Q: What does RPBE at r2SCAN's lattice give for the H interstitial complexed with a Ca substitutional on Y (H_i–Ca_Y) in cubic yttrium oxide (charge 0, C1 symmetry, local vibrational mode: the 2nd highest of 3, a bend or wag of H across its bond to O)?
A: The harmonic wavenumber is 939 cm-1.